Simulation summary

formula  space group  case  functional  result
SiSb4Te7  P-3m1  -2.4% biaxial strain in the (0001) plane  HSE  theoretical band gap 0.29 eV
RuNi2Al3  P-3m1  -0.75% biaxial strain in the (11-20) plane  GGA-PBEsol  cell volume per atom 12.1 Å³ per atom